r2SCAN+rVV10 run on a shorted capacitor of wurtzite Al0.75Sc0.25N (0001) between W(110) electrodes, 8 cation planes thick, ordered alloy with zigzag chains of the rarer cation, bcc W strained to fit the film, abrupt single-domain model (remark: this method missed its lab check; the electrode is strained by up to 6.7%; includes any change in the interface's bonding) finished: change in the interfacial barrier EC − EF on ferroelectric switching (P away from minus toward the electrode) = -0.90 eV, change in electron barrier height on polarisation reversal (away from the electrode minus towards it, rescaled to a thick film) = -0.86 eV, effective screening length λ_eff = -0.032 Å
PBEsol with a finer k-mesh on r2SCAN+rVV10 geometries run on short-circuited W(110)/Pca2_1-Hf0.5Zr0.5O2(001)/W(110) heterostructure, 8 cation planes thick, ordered alloy, bcc W strained to fit the film, abrupt single-domain model, polarization counted from cubic fluorite, with 1/2 O removed and 1/2 N added for each outermost cation at its top interface, at the top electrode (remark: the same calculation in r2SCAN+rVV10 missed its lab check; includes any change in the interface's bonding) finished: change in the interfacial barrier EC − EF on ferroelectric switching (P away from minus toward the electrode) = 0.42 eV
RPBE on r2SCAN+rVV10 geometries run on a shorted capacitor of polar (Pca21) Hf0.5Zr0.5O2 (111) between Ru(0001) electrodes, 6 cation planes thick, ordered alloy, hcp Ru strained to fit the film, abrupt single-domain model, polarization counted from cubic fluorite, with 1/2 O added for each outermost cation at its top interface, at the top electrode (remark: the same calculation in r2SCAN+rVV10 missed its lab check; includes any change in the interface's bonding) finished: change in the interfacial barrier EC − EF on ferroelectric switching (P away from minus toward the electrode) = -0.12 eV
RPBE on r2SCAN+rVV10 geometries run on short-circuited Au(111)/wurtzite GaN(0001)/Au(111) capacitor, 8 cation layers, fcc gold pseudomorphic to the film, single ferroelectric domain, abrupt junctions (remark: the same calculation in r2SCAN+rVV10 missed its lab check; includes any change in the interface's bonding) finished: change in the interfacial barrier EC − EF on ferroelectric switching (P away from minus toward the electrode) = 0.75 eV
RPBE on r2SCAN+rVV10 geometries run on short-circuited Al(111)/wurtzite Al0.67Sc0.33N(0001)/Al(111) capacitor, 8 cation planes thick, ordered alloy with zigzag chains of the rarer cation, fcc Al strained to fit the film, abrupt single-domain model, with 1/3 N removed and 1/3 O added for each outermost cation at its top interface, at the bottom electrode (remark: the same calculation in r2SCAN+rVV10 missed its lab check; an electrode reconstructed; includes any change in the interface's bonding) finished: change in the interfacial barrier EC − EF on ferroelectric switching (P away from minus toward the electrode) = -0.18 eV
r2SCAN+rVV10 run on P4mm PbTiO3(001) ferroelectric capacitor with RuO2-terminated SrRuO3(001) top and bottom electrodes in short circuit, 17 cation layers, PbO-terminated, -1% biaxial strain, cubic perovskite SrRuO3 strained to match the film, abrupt interfaces, single domain (remark: this method missed its lab check; sensitive to spin; carriers spilled into the film in r2SCAN+rVV10, so barriers and fields reflect a pinned band edge, not the interface; includes any change in the interface's bonding) finished: change in the interfacial barrier EC − EF on ferroelectric switching (P away from minus toward the electrode) = 1.54 eV, change in electron barrier height on polarisation reversal (away from the electrode minus towards it, rescaled to a thick film) = 2.01 eV, effective screening length λ_eff = 0.088 Å
LDA on r2SCAN+rVV10 geometries run on short-circuited Mo(110)/Pca2_1-Hf0.5Zr0.5O2(001)/Mo(110) heterostructure, 8 cation planes thick, ordered alloy, bcc Mo strained to fit the film, abrupt single-domain model, polarization counted from cubic fluorite, with 1/2 O removed and 1/2 F added for each outermost cation at its top interface, at the bottom electrode (remark: the same calculation in r2SCAN+rVV10 missed its lab check; includes any change in the interface's bonding) finished: change in the interfacial barrier EC − EF on ferroelectric switching (P away from minus toward the electrode) = 0.21 eV
r2SCAN+rVV10 run on a shorted capacitor of tetragonal (P4mm) PbTiO3 (001) between Pt(001) electrodes, 9 cation planes thick, ending in TiO2, fcc Pt strained to fit the film, abrupt single-domain model (remark: this method missed its lab check; the film is so thin that its interfaces distort its middle; a band edge is near the Fermi level in r2SCAN+rVV10, so carriers may spill into the film; includes any change in the interface's bonding) finished: change in the interfacial barrier EC − EF on ferroelectric switching (P away from minus toward the electrode) = 0.62 eV, change in electron barrier height on polarisation reversal (away from the electrode minus towards it, rescaled to a thick film) = 0.80 eV, effective screening length λ_eff = 0.039 Å
RPBE on r2SCAN+rVV10 geometries run on short-circuited Rh(111)/Hf0.5Zr0.5O2(111)/Rh(111) capacitor with the film in the ferroelectric Pca2_1 phase, single-domain ordered-alloy film of 8 cation layers, abrupt interfaces, fcc-Rh coherently strained to the film, cubic fluorite as the polarization reference (remark: the same calculation in r2SCAN+rVV10 missed its lab check; includes any change in the interface's bonding) finished: change in the interfacial barrier EC − EF on ferroelectric switching (P away from minus toward the electrode) = -0.10 eV
TASK on r2SCAN+rVV10 geometries run on metal–ferroelectric–metal stack (P4mm BaTiO3 (001) film, RuO2 (110) electrodes with O termination, short-circuited), 11 cation planes thick, ending in TiO2, rutile RuO2 strained to fit the film, abrupt single-domain model (remark: the same calculation in r2SCAN+rVV10 missed its lab check; sensitive to spin; includes any change in the interface's bonding) finished: change in the interfacial barrier EC − EF on ferroelectric switching (P away from minus toward the electrode) = 0.01 eV
PBEsol with a finer k-mesh on r2SCAN+rVV10 geometries run on short-circuited Mo(110)/wurtzite Al0.67Sc0.33N(0001)/Mo(110) capacitor, 10 cation layers thick, ordered alloy with zigzag minority-cation chains, bcc Mo strained to match the film, abrupt interfaces, single domain (remark: the same calculation in r2SCAN+rVV10 missed its lab check; includes any change in the interface's bonding) finished: change in the interfacial barrier EC − EF on ferroelectric switching (P away from minus toward the electrode) = -0.36 eV
LDA on r2SCAN+rVV10 geometries run on a shorted capacitor of tetragonal (P4mm) BaTiO3 (001) between TiC(001) electrodes, 17 cation planes thick, ending in BaO, rock-salt TiC strained to fit the film, abrupt single-domain model (remark: the same calculation in r2SCAN+rVV10 missed its lab check; the electrode is strained by up to 8.2%; carriers spilled into the film in r2SCAN+rVV10, so barriers and fields reflect a pinned band edge, not the interface; includes any change in the interface's bonding) finished: change in the interfacial barrier EC − EF on ferroelectric switching (P away from minus toward the electrode) = -0.20 eV
PBEsol with a finer k-mesh on r2SCAN+rVV10 geometries run on orthorhombic (Pca2_1) HfO2(001) ferroelectric capacitor with Nb-terminated NbN(111) electrodes at zero bias, 8-cation-layer film, NaCl-type NbN coherently strained to it, single domain, atomically abrupt interfaces, cubic fluorite as the polarization reference (remark: the same calculation in r2SCAN+rVV10 missed its lab check; includes any change in the interface's bonding) finished: change in the interfacial barrier EC − EF on ferroelectric switching (P away from minus toward the electrode) = -0.61 eV
spin-polarized r2SCAN+rVV10 on geometries relaxed without spin run on short-circuited Pt(111)/wurtzite Al0.67Sc0.33N(0001)/Pt(111) capacitor, 8 cation planes thick, ordered alloy with zigzag chains of the rarer cation, at +2% biaxial strain, fcc Pt strained to fit the film, abrupt single-domain model (remark: the same calculation in r2SCAN+rVV10 missed its lab check; includes any change in the interface's bonding) finished: change in the interfacial barrier EC − EF on ferroelectric switching (P away from minus toward the electrode) = -0.10 eV
LDA on r2SCAN+rVV10 geometries run on a shorted capacitor of tetragonal (P4mm) BaTiO3 (001) between TiN(001) electrodes, 17 cation planes thick, ending in TiO2, rock-salt TiN strained to fit the film, abrupt single-domain model (remark: the same calculation in r2SCAN+rVV10 missed its lab check; the electrode is strained by up to 6.1%; carriers spilled into the film in r2SCAN+rVV10, so barriers and fields reflect a pinned band edge, not the interface; includes any change in the interface's bonding) finished: change in the interfacial barrier EC − EF on ferroelectric switching (P away from minus toward the electrode) = 0.18 eV